crystal  system  functional  remark  In-Cl bond length (min) [Å]  d_max(In–Cl) [Å]  distance from In to the nearest surface O atom [Å]  longest In–O bond length to the surface [Å]  height h above the top non-H atom of the adsorbate-free slab [Å]
amorphous HfO2 surface at a coverage of 6.7 OH per nm²  In atom (bonded to 3 Cl, and to 2 O of the surface) of intact adsorbed InCl3, 0.84 nm⁻² coverage  r²SCAN+rVV10  one small patch, and a learned potential made the glass  2.40  2.58  2.11  2.17  -0.1